## Ta36Si17C18Sb (P-6m2)
r2SCAN results
formation energy: -0.6 eV per atom